NiSi$_3$P$_4$ [I$\bar{4}$2m] was studied in PBE, where its lowest zone-centre optic mode frequency (negative when imaginary) equals 135.5 cm-1. BaCaAl$_7$Ga [P2] (-1% (010) biaxial strain) was studied in PBE, where its total energy per atom referenced to zero strain equals 1.441 meV atom⁻¹ and its average in-plane stress (tensile positive) equals -1.046 GPa. anatase titania [I4$_1$/amd] (under uniaxial strain of +1% in the [110] direction) was studied in PBE, where its lowest zone-centre optic mode frequency (negative when imaginary) equals 106.7 cm-1. Mg3Zn2Se5 [Immm] was studied in PBE+D3(BJ), where its lowest zone-centre optic mode frequency (negative when imaginary) equals -35.02 cm-1. Within PBE, FePdGeSi [P2$_1$] is found to have an enthalpy of formation of -0.27 eV atom⁻¹. Within PBE, a sheet of Sn3ZnO4 (+3% biaxial strain in its plane) (remark: doubtful) is found to have an ionization energy of 4.90 eV. YSc$_2$N$_3$ [I4/mmm] (+0.8% (001) biaxial strain) was studied in r2SCAN (remark: without LO-TO splitting), where its highest phonon wavenumber at q = 0 (without LO–TO splitting) equals 606 cm-1. Cs$_2$LiLaCl$_6$ (CLLC) [Fm$\bar{3}$m] (at the lattice parameters of Cs$_2$LiYCl$_6$) was studied in PBEsol (remark: doubtful), where its hole effective mass m$_h$* harmonically averaged over directions equals 1.614 m_e.